InAlSb2 (R3m) was studied in PET-MAD-S 1.6 (machine-learned potential), where its E_f equals -0.2 eV atom⁻¹.